Computed values

| Formula | Space group | Case | Theory | Result |
|---|---|---|---|---|
| Mg2ZnCdO4 | No. 12 | on the lattice of Mg2ZnGeO4 | DFT (PBEsol) | median energy of the optical transitions 8.149 eV |
| Mg2HgCdTe4 | No. 156 | on the lattice of Mg2HgZnTe4 | DFT (r2SCAN) | median energy of the optical transitions 4.923 eV |
| ScBiO4 | No. 65 | +1% biaxial strain in the (010) plane | WC | median energy of the optical transitions 5.729 eV |
| InGa4AlN6 | No. 143 | -1.5% uniaxial strain along [0001], other dimensions held | DFT (PBEsol) | median energy of the optical transitions 7.254 eV; energy relative to the unstrained cell 3.037 meV/atom; uniaxial stress, positive in tension -5.307 GPa |
| Ge4SO7 | No. 146 | - | DFT (PBEsol) | median energy of the optical transitions 4.958 eV |
| SiS2 | No. 164 | on the lattice of SiSe2 | rev-vdW-DF2 | median energy of the optical transitions 5.626 eV |
| CsRb2ReO4 | I-4 | -3.6% uniaxial strain along [110] | DFT (PBEsol) | median energy of the optical transitions 6.753 eV; energy relative to the unstrained cell 2.926 meV/atom; uniaxial stress, positive in tension -1.182 GPa |
| SiC2N4 | No. 224 | +1.2% biaxial strain in the (111) plane | GW (G0W0@HSE06) | median energy of the optical transitions 9.949 eV |
| Ac2HfN2S2 | No. 139 | - | DFT (r2SCAN) | median energy of the optical transitions 6.260 eV |
| Ba3GeSe4 | No. 123 | - | DFT (PBEsol) | median energy of the optical transitions 3.336 eV |
| Mg3SSe2 | No. 71 | - | DFT (LDA) | median energy of the optical transitions 5.647 eV |
| HgTe | No. 154 | - | WC | median energy of the optical transitions 2.613 eV |
| Pb4GeS5 | I4 | -0.8% biaxial strain in the (001) plane | DFT (r2SCAN) | median energy of the optical transitions 3.235 eV; energy relative to the unstrained cell 1.650 meV/atom; mean in-plane stress, positive in tension -1.173 GPa |
| chalcopyrite MgSiAs2 | I-42d | - | DFT (PBEsol) | median energy of the optical transitions 3.859 eV |
| CdHg2Zn3Se6 | No. 25 | - | Hartree-Fock | median energy of the optical transitions 12.55 eV |
| ScAlPAs | No. 8 | - | DFT (PBEsol) | median energy of the optical transitions 2.068 eV |
| CrSi2 | No. 70 | +1.12% shear strain between [010] and [100] | TASK | median energy of the optical transitions 3.014 eV |
| LuAlB2O6 | No. 148 | - | TASK | median energy of the optical transitions 14.30 eV |
| Rb2TlPO4 | No. 44 | on the lattice of K2TlPO4 | G0W0+BSE | median energy of the optical transitions 9.195 eV |
| LuTiNO2 | No. 74 | - | mBJ | median energy of the optical transitions 5.534 eV |
| cubic perovskite PbSnO3 | Pm-3m | - | DFT (r2SCAN) | median energy of the optical transitions 6.608 eV |
| AgGaSeSO8 | No. 12 | C2/m order with 0% unlike pairs | DFT (PBEsol) | median energy of the optical transitions 8.999 eV; energy relative to the Cm order 0.956 meV/atom |
| K2RuH6 | No. 164 | - | DFT (r2SCAN) | median energy of the optical transitions 5.202 eV |
| Mg4SSe2Te | C2 | - | evGW@r2SCAN | median energy of the optical transitions 7.841 eV |
| Na2CdSiSe4 | No. 121 | - | LAK | median energy of the optical transitions 6.228 eV |
| HfZrTi2O8 | No. 111 | - | DFT (PBEsol) | median energy of the optical transitions 6.215 eV |
| TlI-type SnS | - | +1.6% uniaxial strain along [010] | HSEsol | median energy of the optical transitions 3.062 eV |
| AgBC4N4 | P-43m | -0.8% biaxial strain in the (001) plane | GAM | median energy of the optical transitions 7.745 eV; energy relative to the unstrained cell 0.007 meV/atom; mean in-plane stress, positive in tension -0.069 GPa |
| PbZrF6 | No. 67 | - | DFT (PBEsol) | median energy of the optical transitions 8.690 eV |
| Sr8SnPbO12 | No. 148 | +2% uniaxial strain along [11-20] | DFT (PBEsol) | median energy of the optical transitions 7.851 eV; energy relative to the unstrained cell 1.784 meV/atom; uniaxial stress, positive in tension 1.916 GPa |
| Ge-III | - | +3% biaxial strain in the (100) plane, other dimensions held | DFT (r2SCAN) | median energy of the optical transitions 2.296 eV; energy relative to the unstrained cell 16.31 meV/atom; mean in-plane stress, positive in tension 4.160 GPa |
| SnGe3Se3Te | No. 38 | - | DFT (r2SCAN) | median energy of the optical transitions 1.895 eV |